Simulation summary

Formula, System, Method, Remark, "E_final − [E(isolated DB⁰) + E(H2, gas) + E(h⁺ at In0.5Ga0.5As VBM)] [eV]"
AsGaIn≡As• centre near the interface of Al2O3 on As-terminated In0.5Ga0.5As(001), "1.4 Å into the In0.5Ga0.5As from interface 2, the lower As-terminated (001) face of In0.5Ga0.5As against Al2O3, total charge +1, reaction: As-H + H in a bond of the channel → bare As + H2", HSE06, one path at one site in one model; the bonds that change differ from those named; an end point may not be fully relaxed; the path dips below its end; the products have a lower arrangement; not checked against measurements, 0.17